DFT results

trigonal InGaAlN3 (P3m1) (-0.8% (0001) biaxial strain) was studied in HSE06@PBE, where its theoretical smallest direct gap equals 1.937 eV.
Within r2SCAN meta-GGA, soda niter (NaNO3) (P = 5 GPa) is found to have a theoretical smallest direct gap of 3.924 eV.